DFT results

Q: What does r2SCAN-D4//ωB97X-D3(BJ) give for the gas-phase dissociative electron attachment e⁻ + SiClBr2I → SiClBr2⁻ + I (remark: not checked against measurements)?
A: The thermodynamic threshold (T = 0 K) is 0.03 eV.

Task: estimate the B2GP-PLYP-D3(BJ)//ωB97X-D3(BJ) result for the reaction BHFCl(g) + e⁻ → BHF⁺(g) + Cl(g) + 2e⁻ (remark: not checked against measurements).
Answer: thermodynamic threshold (T = 0 K) 13.16 eV

Q: What does PBE0-D3(BJ)//ωB97X-D3(BJ) give for the gas-phase electron-impact dissociative ionization e + CH2=NH → H⁺ + H2CN + 2e (parent molecule: methanimine)?
A: The thermodynamic threshold (T = 0 K) is 17.21 eV.

Task: estimate the r2SCAN-D4//ωB97X-D3(BJ) result for the gas-phase DEA pathway of TaF3(NH2) with TaF3⁻ as the ionic fragment and NH2 as the neutral fragment (remark: not checked against measurements).
Answer: thermodynamic threshold (T = 0 K) 3.08 eV

Task: estimate the ωB97M-V//ωB97X-D3(BJ) result for the gas-phase dissociative ionization e⁻ + SiF2(NMe2) → SiF2 + NMe2⁺ + 2 e⁻ (remark: not checked against measurements; a ground state's spin is unsure; the ion is taken intact, though it has a lower isomer).
Answer: thermodynamic threshold (T = 0 K) 10.68 eV

Task: estimate the r2SCAN-D4//ωB97X-D3(BJ) result for the gas-phase ion-pair process e + B2(OH)4 → B(OH)2⁺ + B(OH)2⁻ + e (parent molecule: tetrahydroxydiboron) (remark: not checked against measurements).
Answer: thermodynamic threshold (T = 0 K) 10.66 eV

Q: What does r2SCAN-D4//ωB97X-D3(BJ) give for the gas-phase dissociative ionization e⁻ + Ta(iPr)Cl4 → TaCl4 + iPr⁺ + 2 e⁻ (remark: not checked against measurements)?
A: The thermodynamic threshold (T = 0 K) is 9.38 eV.

Q: What does B2GP-PLYP-D3(BJ)//ωB97X-D3(BJ) give for the polar dissociation of an isolated MoFCl3 molecule to MoFCl2⁺ and Cl⁻ by electron impact (remark: not checked against measurements)?
A: The thermodynamic threshold (T = 0 K) is 8.93 eV.

Task: estimate the B2GP-PLYP-D3(BJ)//ωB97X-D3(BJ) result for the gas-phase dissociative electron attachment e⁻ + V(OMe)2 → V(OMe)⁻ + OCH3 (remark: not checked against measurements).
Answer: thermodynamic threshold (T = 0 K) 4.27 eV

Q: What does B2GP-PLYP-D3(BJ)//ωB97X-D3(BJ) give for the reaction SCl3(g) + e⁻ → SCl2⁺(g) + Cl(g) + 2e⁻ (remark: not checked against measurements)?
A: The thermodynamic threshold (T = 0 K) is 10.08 eV.

Q: What does r2SCAN-D4//ωB97X-D3(BJ) give for the reaction SiH(OH)2(g) + e⁻ → Si(OH)2⁺(g) + H(g) + 2e⁻ (remark: not checked against measurements)?
A: The thermodynamic threshold (T = 0 K) is 10.74 eV.

Task: estimate the r2SCAN-D4//ωB97X-D3(BJ) result for the reaction CHF3(g) + e⁻ → CF3⁺(g) + H(g) + 2e⁻.
Answer: thermodynamic threshold (T = 0 K) 13.38 eV

Task: estimate the B2GP-PLYP-D3(BJ)//ωB97X-D3(BJ) result for the gas-phase ion-pair formation e⁻ + SiH2Me → SiH2⁻ + CH3⁺ + e⁻ (remark: not checked against measurements).
Answer: thermodynamic threshold (T = 0 K) 11.52 eV

Task: estimate the r2SCAN-D4//ωB97X-D3(BJ) result for the gas-phase DEA pathway of NiCl2(C2H4) with NiCl2⁻ as the ionic fragment and C2H4 as the neutral fragment (remark: not checked against measurements).
Answer: thermodynamic threshold (T = 0 K) -1.98 eV

Q: What does CCSD(T)//ωB97X-D3(BJ) give for the fragmentation of gaseous Ge(NH2) into Ge⁻ and NH2 upon electron attachment (remark: not checked against measurements)?
A: The thermodynamic threshold (T = 0 K) is 2.34 eV.

Task: estimate the ωB97M-V//ωB97X-D3(BJ) result for electron-impact cracking of Hf(NCO)2 gas to Hf(NCO)⁺ + NCO + 2e⁻ (remark: not checked against measurements; spin-contaminated).
Answer: thermodynamic threshold (T = 0 K) 12.03 eV

Task: estimate the B2GP-PLYP-D3(BJ)//ωB97X-D3(BJ) result for the formation of the Sn(NCO)3⁺/NCO⁻ ion pair in electron collisions with free Sn(NCO)4 molecules (remark: not checked against measurements).
Answer: thermodynamic threshold (T = 0 K) 8.66 eV

Q: What does PBE0-D3(BJ)//ωB97X-D3(BJ) give for the gas-phase dissociative electron attachment e⁻ + Rh(chd) → Rh⁻ + chd (chd: 1,3-cyclohexadiene) (remark: not checked against measurements; an atom's spin-orbit lowering may be too small)?
A: The thermodynamic threshold (T = 0 K) is 1.04 eV.

Task: estimate the r2SCAN-D4//ωB97X-D3(BJ) result for the gas-phase DEA reaction GeClI3 + e⁻ → GeI3 + Cl⁻ (remark: not checked against measurements).
Answer: thermodynamic threshold (T = 0 K) -0.18 eV

Q: What does B2GP-PLYP-D3(BJ)//ωB97X-D3(BJ) give for the gas-phase dissociative ionization e⁻ + MoCl2(OMe) → MoCl2⁺ + OCH3 + 2 e⁻ (remark: not checked against measurements)?
A: The thermodynamic threshold (T = 0 K) is 12.53 eV.

Q: What does ωB97M-V//ωB97X-D3(BJ) give for the gas-phase dissociative electron attachment e⁻ + RhCp(CO)(NCMe) → Rh(CO)(NCMe) + Cp⁻ (NCMe: acetonitrile) (remark: not checked against measurements)?
A: The thermodynamic threshold (T = 0 K) is 1.10 eV.

Task: estimate the r2SCAN-D4//ωB97X-D3(BJ) result for the gas-phase dissociative electron attachment e⁻ + SiEt(NMe2)2 → SiEt(NMe2) + NMe2⁻ (remark: not checked against measurements).
Answer: thermodynamic threshold (T = 0 K) 1.88 eV

Task: estimate the PBE0-D3(BJ)//ωB97X-D3(BJ) result for the gas-phase dissociative ionization e⁻ + SiMe3(OAc) → SiMe3⁺ + OAc + 2 e⁻ (remark: not checked against measurements).
Answer: thermodynamic threshold (T = 0 K) 11.20 eV

Task: estimate the CCSD(T)//ωB97X-D3(BJ) result for the reaction IrF3(OH)(g) + e⁻ → IrF2(OH)⁺(g) + F(g) + 2e⁻ (remark: not checked against measurements).
Answer: thermodynamic threshold (T = 0 K) 13.50 eV

Task: estimate the B2GP-PLYP-D3(BJ)//ωB97X-D3(BJ) result for the gas-phase dissociative ionization e⁻ + InMe(OMe) → InMe⁺ + OCH3 + 2 e⁻ (remark: not checked against measurements).
Answer: thermodynamic threshold (T = 0 K) 9.17 eV

Q: What does r2SCAN-D4//ωB97X-D3(BJ) give for the gas-phase DEA pathway of HfF3(OH) with HfF3⁻ as the ionic fragment and OH as the neutral fragment (remark: not checked against measurements)?
A: The thermodynamic threshold (T = 0 K) is 4.64 eV.

Task: estimate the PBE0-D3(BJ)//ωB97X-D3(BJ) result for the gas-phase dissociative ionization e⁻ + BBr3(py) → BBr2(py)⁺ + Br + 2 e⁻ (py: pyridine) (remark: not checked against measurements).
Answer: thermodynamic threshold (T = 0 K) 9.06 eV

Q: What does ωB97M-V//ωB97X-D3(BJ) give for the gas-phase ion-pair formation e⁻ + PH2(SMe) → PH2⁺ + SMe⁻ + e⁻ (remark: not checked against measurements)?
A: The thermodynamic threshold (T = 0 K) is 10.63 eV.

Task: estimate the r2SCAN-D4//ωB97X-D3(BJ) result for dissociative electron capture by gaseous BiF4 to give BiF3⁻ and atomic fluorine (remark: not checked against measurements).
Answer: thermodynamic threshold (T = 0 K) -0.26 eV

Task: estimate the B2GP-PLYP-D3(BJ)//ωB97X-D3(BJ) result for the gas-phase dissociative electron attachment e⁻ + Mo(PhEt) → Mo⁻ + PhEt (PhEt: ethylbenzene) (remark: not checked against measurements).
Answer: thermodynamic threshold (T = 0 K) 1.07 eV

Q: What does PBE0-D3(BJ)//ωB97X-D3(BJ) give for the gas-phase dissociative electron attachment e⁻ + GaH2(OiPr) → GaH2 + OiPr⁻ (remark: not checked against measurements)?
A: The thermodynamic threshold (T = 0 K) is 2.26 eV.

Q: What does r2SCAN-D4//ωB97X-D3(BJ) give for the gas-phase dissociative electron attachment e⁻ + BF3(OMe2) → BF2(OMe2) + F⁻ (remark: not checked against measurements)?
A: The thermodynamic threshold (T = 0 K) is 3.93 eV.